First-principles data

When holes in Bi6SeO12 in R-3 is calculated with HSE06+SOC, the (PF/τ)_max (300 K) is 16 ×10¹⁰ W/(m K² s), the (PF/τ)_max (600 K) is 31 ×10¹⁰ W/(m K² s) and the (PF/τ)_max (900 K) is 37 ×10¹⁰ W/(m K² s). When pyrargyrite Ag3SbS3 is calculated with HSE06+SOC, the relaxation-time-normalized electrical conductivity of the undoped crystal parallel to the a axis at 900 K is 0.00091 ×10¹⁸ per Ω m s and the undoped electrical conductivity over relaxation time along the c axis at 900 K is 0.00072 ×10¹⁸ per Ω m s. We ran r2SCAN+rVV10 on Ga2Te5 in I4/m and found that its Ga-projected ⟨ω_ph⟩ is 159 cm⁻¹ and its Te-projected ⟨ω_ph⟩ is 99 cm⁻¹. We ran r2SCAN+U on Y2Co(SO4)2(TeO3)2 in P-1 and found that its Y-projected ⟨ω_ph⟩ is 178 cm⁻¹, its Co-projected ⟨ω_ph⟩ is 215 cm⁻¹, its Te-projected ⟨ω_ph⟩ is 186 cm⁻¹, its S-projected ⟨ω_ph⟩ is 686 cm⁻¹ and its O-projected ⟨ω_ph⟩ is 476 cm⁻¹. We ran r2SCAN+rVV10 on YAsS4 in P-1 (at 600 K) and found that its median heat-carrier speed in the most thermally conductive direction is 1.8 km/s and its median lifetime of the phonons responsible for heat conduction along the easiest heat-flow direction is 6.2 ps. When NiIr2 in Immm is calculated with r2SCAN meta-GGA, the electron-phonon resistivity at 300 K is 11.0 μΩ·cm. We ran HSE06+SOC on PtGeSe3 in C2/m and found that its conductivity-to-relaxation-time ratio (undoped, most conductive direction, 900 K) is 0.0013 ×10¹⁸ per Ω m s, its σ_2/τ (undoped, 900 K) is 0.0011 ×10¹⁸ per Ω m s and its undoped σ/τ along the least conducting axis at 900 K is 0.00095 ×10¹⁸ per Ω m s. When electrons in chalcopyrite AgInSe2 in I-42d is calculated with r2SCAN+SOC (remark: The undoped crystal's own electrons and holes change the coefficient by 10 μV/K or more up to 10¹⁸ per cm³ at 600 K and up to 10¹⁸ at 900 K, and the second set's often at heavier doping and lower temperature too. Those values hang on the gap, and on giving electrons and holes the same relaxation time. r2SCAN usually makes a gap too narrow. HSE06 gives these bands a gap of 0.90 eV), the S (300 K, doping 1e+18 cm⁻³) is -164 uV/K and the S (300 K, doping 1e+19 cm⁻³) is -55 uV/K. We ran r2SCAN+rVV10 on FeIn2Se4 in I-42m and found that its mean on-site interatomic force constant (IFC) for Fe is 118 N/m, its mean on-site interatomic force constant (IFC) for In is 139 N/m and its mean on-site interatomic force constant (IFC) for Se is 118 N/m. When MgGa2Te4 in I-4 is calculated with r2SCAN+rVV10, the volume per atom is 31.9 A^3/atom. When CuAlSnSe4 in I-4 (at 600 K) is calculated with r2SCAN+rVV10, the 3rd-order/2nd-order force ratio in percent for thermal displacements with classical statistics is 27, the percentage contribution of four-phonon processes to the scattering of heat-carrying phonons is 19 and the 100 × κ_C/(κ_P + κ_C) is 4. When holes in C2H6KN4O4P in Fdd2 is calculated with HSE06+SOC (remark: The holes are so heavy that they may hop rather than move in bands, which the calculation assumes), the S (900 K, doping 1e+18 cm⁻³) is 830 uV/K, the S (900 K, doping 1e+19 cm⁻³) is 631 uV/K, the S (900 K, doping 1e+20 cm⁻³) is 433 uV/K and the S (900 K, doping 1e+21 cm⁻³) is 232 uV/K.